Rh₆Ti₅Zr (Cmmm) was studied in DFT (r2SCAN), where its saturation magnetisation μ_0M_s equals 0.13 T and its degree of spin polarisation at the Fermi energy equals -23 %.
Within DFT (r2SCAN), Co₂P₂Ra (I4/mmm) is found to have a saturation magnetisation μ_0M_s of 0.14 T and a degree of spin polarisation at the Fermi energy of 41 %.
CrFe₃O₂₄P₆Sn₂ (R3) was studied in r2SCAN+U, where its saturation magnetisation μ_0M_s equals 0.051 T.
RbAg2ZnF8 (P-1) was studied in DFT (r2SCAN), where its saturation magnetisation μ_0M_s equals 0.061 T and its degree of spin polarisation at the Fermi energy equals 100 %.
CuF₇K₃ (P4/mbm) was studied in DFT (r2SCAN), where its saturation magnetisation μ_0M_s equals 0.007 T.
Rb₄Te₄V (P4₂/nmc) was studied in r2SCAN+rVV10, where its saturation magnetisation μ_0M_s equals 0.030 T.
Ba4Ru3O10 (I4/mmm) was studied in DFT (r2SCAN), where its saturation magnetisation μ_0M_s equals 0.31 T and its degree of spin polarisation at the Fermi energy equals -81 %.
Within r2SCAN+rVV10, Ag₄Br₂Cl₂F (C2/m) is found to have a saturation magnetisation μ_0M_s of 0.056 T and a degree of spin polarisation at the Fermi energy of -51 %.
Within r2SCAN+rVV10, CeLaLi₂Se₄ (P2/m) is found to have a saturation magnetisation μ_0M_s of 0.058 T.
Within r2SCAN+U, La5NiFe4O15 (C2/m) is found to have a saturation magnetisation μ_0M_s of 0.23 T and a degree of spin polarisation at the Fermi energy of 100 %.
Within DFT (r2SCAN), Ge₄Mn₄Ti₃ (Immm) is found to have a saturation magnetisation μ_0M_s of 0.65 T and a degree of spin polarisation at the Fermi energy of 6 %.
Within DFT (r2SCAN), Cs₂O₁₂Pa₃U (R-3m) is found to have a saturation magnetisation μ_0M_s of 0.031 T and a degree of spin polarisation at the Fermi energy of -71 %.
Hg2CrF8 (C2/m) was studied in r2SCAN+U+rVV10, where its saturation magnetisation μ_0M_s equals 0.15 T.
Fe₂Pd₉Zn (P4/mmm) was studied in DFT (r2SCAN), where its saturation magnetisation μ_0M_s equals 0.62 T and its degree of spin polarisation at the Fermi energy equals -50 %.
H₂MnO₁₀P₂V (P-1) was studied in r2SCAN+U, where its saturation magnetisation μ_0M_s equals 0.28 T.
Within r2SCAN+rVV10, Y8PdS3 (P63mc) is found to have a saturation magnetisation μ_0M_s of 0.00 T and a degree of spin polarisation at the Fermi energy of -6 %.
Within r2SCAN+U+rVV10, CsMnAcBr6 (P-31c) is found to have a saturation magnetisation μ_0M_s of 0.16 T.
Hf₃MnSe₈ (R-3m) was studied in r2SCAN+rVV10, where its saturation magnetisation μ_0M_s equals 0.12 T and its degree of spin polarisation at the Fermi energy equals 51 %.
Eu₃O₈V₂ (C2) was studied in DFT (r2SCAN), where its saturation magnetisation μ_0M_s equals 1.38 T.
Within r2SCAN+U, CuO₇SrV₂ (Pnma) is found to have a saturation magnetisation μ_0M_s of 0.080 T.
Sc6VBi2 (P-62m) was studied in DFT (r2SCAN), where its saturation magnetisation μ_0M_s equals 0.002 T and its degree of spin polarisation at the Fermi energy equals 71 %.
Ba₂Sc₃Sn₄ (P2₁/c) was studied in DFT (r2SCAN), where its saturation magnetisation μ_0M_s equals 0.039 T and its degree of spin polarisation at the Fermi energy equals -5 %.
Within DFT (r2SCAN), BaGa₂Sr (Amm2) is found to have a saturation magnetisation μ_0M_s of 0.034 T and a degree of spin polarisation at the Fermi energy of -8 %.
Within DFT (r2SCAN), Bi₂CrTi₄ (I4/mcm) is found to have a saturation magnetisation μ_0M_s of 0.017 T and a degree of spin polarisation at the Fermi energy of 30 %.
Within r2SCAN+rVV10, Cl₅LiPuTl (C2/c) is found to have a saturation magnetisation μ_0M_s of 0.25 T.
Within DFT (r2SCAN), Pt₂RhV (P4/mmm) is found to have a saturation magnetisation μ_0M_s of 0.14 T and a degree of spin polarisation at the Fermi energy of 42 %.
FeLi₄O₆Pd (C2) was studied in r2SCAN+U, where its saturation magnetisation μ_0M_s equals 0.44 T.
MnSi₂TiY₂ (P-4m2) was studied in DFT (r2SCAN), where its saturation magnetisation μ_0M_s equals 0.088 T and its degree of spin polarisation at the Fermi energy equals -69 %.
Within DFT (r2SCAN), C14 Ru₂Y is found to have a saturation magnetisation μ_0M_s of 0.036 T and a degree of spin polarisation at the Fermi energy of -11 %.
Within DFT (r2SCAN), CoInS₃Ta (P2₁/m) is found to have a saturation magnetisation μ_0M_s of 0.12 T and a degree of spin polarisation at the Fermi energy of -32 %.
Within DFT (r2SCAN), Co₅Ni₅Y₂ (Pmmm) is found to have a saturation magnetisation μ_0M_s of 0.72 T and a degree of spin polarisation at the Fermi energy of -63 %.
NiCoCrO4 (P41) was studied in r2SCAN+U, where its saturation magnetisation μ_0M_s equals 0.17 T.